Calculations on CaCP2 (R-3m) with GLLB-SC yield a theoretical band gap of 1.46 eV.